Zn2CaGe2 (I4/mmm, #139)
functional: r²SCAN
net magnetic moment μ: 0.00 μ_B/atom

ScPS4 (P-1, #2)
functional: r2SCAN+rVV10
net magnetic moment μ: 0.00 μ_B/atom

Ti2NbAlB8 (P6/mmm)
functional: r²SCAN
net magnetic moment μ: 0.00 μ_B/atom

SnHg8Mg7O16 (C2/m, #12)
functional: r2SCANh
net magnetic moment μ: 0.00 μ_B/atom